Simulation summary

According to r2SCAN on HSE06 geometries, interstitial Ir in zinc-blende GaAs [F-43m] (charge +2, spin 1/2, about Cs symmetry) has a total spin population on the As atoms of 0.37 electrons, a total spin population on the Ga atoms of 0.18 electrons and a total spin population on the Ir atoms of 0.45 electrons.